Calculated properties

CaCoSi$_2$ in P2$_1$/m | DFT-r2SCAN | density 3.93 g/cm³ | energy above competing phases 17 meV/atom | cohesive energy 4.56 eV/atom | states at Fermi level 0.31 per eV per atom